Relaxed structures from a DFT study of Mg at the Σ5 (310)[001] symmetric tilt grain boundary in bcc W

They can include metastable forms and reference structures, such as a clean host or a free molecule. Learned potentials proposed many of the starting structures, and made any amorphous part.

A bicrystal and its third vector (MgW129), relaxed in r2SCAN:
130
Lattice="7.9225 5.0106 0.0022 -7.9225 5.0106 0.0017 0.0009 0.0106 26.6901" pbc="T T T"
W 3.167 4.473 0
W 0.376 1.503 1.229
W -4.376 6.512 1.23
W -1.206 6.513 1.227
W 1.959 6.513 1.231
W 5.129 6.512 1.229
W -4.452 3.51 2.147
W -1.284 3.509 2.146
W 5.055 3.508 2.146
W 1.886 3.508 2.15
W 0.302 8.52 2.153
W -6.029 5.495 3.164
W -2.86 5.496 3.167
W 0.309 5.495 3.163
W 3.478 5.496 3.166
W 6.647 5.496 3.165
W -2.858 2.507 4.174
W 0.31 2.509 4.177
W 3.48 2.507 4.176
W -1.272 7.518 4.176
W 1.897 7.52 4.179
W -4.446 4.507 5.163
W -1.277 4.505 5.161
W 1.891 4.508 5.169
W 5.061 4.506 5.163
W 0.307 9.517 5.17
W -1.275 1.498 6.163
W 1.894 1.497 6.159
W -2.86 6.511 6.174
W 0.308 6.507 6.16
W 3.479 6.508 6.165
W -2.858 3.506 7.172
W 0.311 3.504 7.179
W 3.482 3.499 7.17
W -1.275 8.513 7.171
W 1.893 8.514 7.18
W 0.306 0.497 8.175
W -4.449 5.507 8.168
W -1.278 5.508 8.166
W 1.892 5.504 8.177
W 5.061 5.509 8.17
W -1.275 2.502 9.164
W 1.892 2.489 9.16
W -2.856 7.52 9.204
W 0.316 7.501 9.16
W 3.483 7.513 9.167
W 3.455 4.529 10.142
W -6.031 4.518 10.179
W -2.861 4.51 10.175
W 0.297 4.522 10.181
W 6.66 4.526 10.157
W 0.295 1.501 11.193
W -4.476 6.485 11.182
W -1.272 6.476 11.175
W 1.889 6.511 11.194
W 5.049 6.478 11.195
W -4.382 3.499 12.109
W -1.212 3.488 12.113
W 1.973 3.511 12.104
Mg 5.112 3.504 12.133
W 0.365 8.511 12.105
W -3.175 5.536 13.325
W -0.016 5.555 13.348
W -6.347 5.55 13.353
W 3.169 5.578 13.367
W 6.329 5.645 13.41
W -5.124 3.522 14.571
W -1.957 3.524 14.578
W 1.187 3.513 14.565
W 4.366 3.522 14.638
W -0.378 8.547 14.573
W -0.305 1.52 15.508
W -5.06 6.532 15.485
W -1.889 6.529 15.488
W 1.281 6.529 15.49
W 4.457 6.54 15.509
W -6.647 4.54 16.507
W -3.481 4.546 16.511
W -0.306 4.547 16.51
W 2.868 4.537 16.503
W 6.026 4.537 16.516
W -1.898 2.521 17.528
W 1.274 2.521 17.529
W -3.481 7.526 17.534
W -0.314 7.529 17.524
W 2.854 7.526 17.524
W -0.307 0.52 18.514
W -5.062 5.531 18.513
W -1.896 5.532 18.514
W 1.272 5.535 18.516
W 4.446 5.533 18.518
W -3.481 3.53 19.511
W -0.311 3.53 19.511
W 2.858 3.53 19.508
W -1.896 8.538 19.513
W 1.272 8.54 19.513
W -1.894 1.522 20.526
W 1.275 1.521 20.527
W -3.479 6.53 20.529
W -0.309 6.532 20.525
W 2.858 6.533 20.528
W -5.061 4.531 21.522
W -1.892 4.53 21.521
W 1.277 4.529 21.523
W 4.446 4.53 21.524
W -0.308 9.541 21.525
W -3.481 2.531 22.51
W -0.312 2.531 22.51
W 2.857 2.532 22.513
W -1.897 7.542 22.513
W 1.273 7.541 22.512
W -6.647 5.519 23.527
W -3.478 5.519 23.526
W -0.308 5.52 23.525
W 2.86 5.519 23.527
W 6.029 5.52 23.526
W -5.054 3.532 24.538
W -1.884 3.533 24.538
W 1.285 3.532 24.54
W 4.454 3.533 24.539
W -0.299 8.543 24.541
W -0.377 1.525 25.46
W -5.13 6.536 25.464
W -1.961 6.537 25.462
W 1.208 6.536 25.461
W 4.377 6.537 25.461
W -6.339 4.479 26.686
W -3.168 4.48 26.688
W 0.001 4.476 26.687
W 6.339 4.483 26.687
